DFT results

adsorbate-free IrO2(110), etch step *OH + *OH → *O + H2O(g) (H2O forming from OH and a neighbouring OH; once the site has reacted with 2 HBr), surface unit cell of 1.20 nm² by RPBE//r2SCAN+rVV10 (remark: not checked against measurements; a structure isn't fully relaxed; its electronic state is in doubt; the initial surface may have a lower form) -> E_rxn to the isolated products 2.54 eV
GaAs [F-43m], screw-oriented perfect dislocation, Burgers vector b = 1/2⟨110⟩, ξ = ⟨110⟩, lowest-energy core configuration among those tried, dipole supercell, d_core–core = 20 Å by HSE06 on r2SCAN geometries (remark: this method missed its lab check) -> topmost filled level measured from the top of the bulk valence band, at a bulk gap of 1.36 eV 0.13 eV, lowest empty electronic level referenced to the bulk Ev (Eg,bulk = 1.36 eV) 1.21 eV
Zn_3 on single-layer MoS2, unreacted with the surface by GGA-PBEsol (remark: the same calculation in r2SCAN+rVV10 missed its lab check; the heaped form may be barely stable, or a saddle) -> total energy difference, heaped or upright configuration minus flat-lying configuration 0.64 eV
clean Ir(111) surface, Cu atom (in C5H7CuO2; bonded to 2 O, and to 3 Ir of the surface) of the adsorbed product of the step Cu(acac)2 → Cu(acac)* + acac*, surface concentration Γ = 0.98 nm⁻² by PBEsol ΔSCF on r2SCAN+rVV10 geometries (remark: its lab check passed, but had no case like this; its calibration, in a metal, may not carry over; the product may have lower forms; less sure for a transition metal in a compound) -> Cu 2p3/2 binding energy (referenced to the Fermi level, calibrated to one measured line) 931.76 eV
unpassivated silicon (100) in the p(2×2) tilted-dimer structure, surface Si atom (bonded to 3 Si, and to Ti of the adsorbate; 0.4 Å below the adsorbate-free surface's top heavy atom) beside intact adsorbed TiI4, surface concentration Γ = 0.85 nm⁻² by r2SCAN on r2SCAN+rVV10 geometries (remark: at best metastable, as a reacted form is lower; less sure, as electrons probably drifted into a level that the hole pulls down) -> QTAIM charge of Si in the presence of the core hole, including the hole's charge -1.33 e
amorphous GaF3, ligand transfer F* + Hacac → acac* + HF, which hands acac to a top Ga atom (originally bonded to 5 F), 1.39 nm² cell by r2SCAN+rVV10 (remark: this method missed its lab check on barriers; a lower path may exist; one site of one small amorphous model) -> energy barrier from the adsorbed state 0.86 eV, ETS relative to the separated reactants -0.72 eV, reverse reaction barrier with an intermediate as the initial state 0.49 eV
reaction ScBr* + H* → Sc* + HBr* on Sc/Si-terminated ScSi(010) (axes c < a < b) by harmonic transition-state theory on RPBE//rev-vdW-DF2 (remark: the path's real top is probably higher; only an estimate, as no saddle converged) -> lg(k_rev/s⁻¹) at 300 °C, site-normalised, unit coverages 12.9
α-Al2O3, Ca substituting for Al (Ca_{Al}), charge 0, spin 1/2, about C1 symmetry, nucleus: Al with 6 O at 1.80 to 2.15 Å, 1.86 Å from the atom with the most spin by r2SCAN on HSE06 geometries -> quadrupole coupling constant CQ(²⁷Al) -6.47 MHz, net spin within the atom's Voronoi cell -0.005 electrons